bare Mo(110), surface Mo atom (bonded to 10 Mo, and to Cl of the adsorbate; 0.1 Å above the adsorbate-free surface's top heavy atom; one of 8 alike) beside the adsorbed product of the step TiCl2* → TiCl* + Cl* (earlier: TiCl4 dissociates at its bond to Cl, then the fragment gives Cl to the face), coverage 0.89 per nm²
functional: RPBE ΔSCF on r2SCAN+rVV10 geometries
remark: its lab check passed, but had no case like this; the product may have lower forms
Mo 3d5/2 BE (vs. E_F, one-point calibration to experiment): 227.76 eV
Mo 3d5/2 chemical shift referenced to the substrate's own Mo 3d5/2 line: -0.14 eV